Calculated properties

LiFeO₂ (space group P-31m, no. 162) by r2SCAN+U -> largest local moment 3.94 Bohr magnetons, saturation magnetisation μ_0M_s 0.56 T, E(lowest non-FM order) − E(FM) -216 meV per magnetic atom; vs expt.: LiFeO2 (tetragonal, I41/amd): ordered moment 4.5 μB (for Fe, 77 K)
Y₂RuZn₃ (space group R-3m, no. 166), compare: mixture by RPBE against the same mixture -> RPBE formation energy with respect to the mixture of competing phases 6 meV/atom
TiSiO₄ (space group I-4, no. 82) by r2SCAN -> ρ_calc 1.92 g/cm3, energy above the lowest-energy combination of other phases 84 meV/atom, cohesive energy E_c 6.52 eV atom⁻¹
Gd₂NiPt (space group Amm2, no. 38) by r2SCAN -> net magnetic moment μ 3.7 μ_B/atom